Q: What does HSE06 (relaxed in HSE06) give for V_O defect in amorphous In2O3 (average of all samples) (remark: a learned potential made the glass; not checked against measurements)?
A: The long-range migration barrier from the lowest-energy site, charge state +2 is 1.15 eV.

Q: What does DFT-PBEsol give for diffusion of the As interstitial or interstitialcy along the Σ19 (331)[1-10] symmetric tilt grain boundary in diamond-cubic Si (charge 0) (remark: not checked against measurements)?
A: The diffusion barrier along [1-10] is 0.30 eV.

Task: estimate the PBE0-D3(BJ)//ωB97X-D3(BJ) result for the gas-phase ion-pair formation e⁻ + Ta(O)Me → TaO⁺ + CH3⁻ + e⁻ (remark: not checked against measurements).
Answer: thermodynamic threshold energy at 0 K 10.63 eV

Q: What does DD-r2SCAN give for a pair made of a vacancy on the Ga sublattice and B incorporated on the Ga sublattice (V_Ga–B_Ga) in gallium(III) nitride (spin magnetic moments of 3 and 2 μB in charge states 0 and -1, respectively, metastable in charge state -1) (remark: the spin is unsure; such values missed their lab check)?
A: The full width at half maximum of the emission band at 0 K for hole capture at charge -1 is 0.34 eV.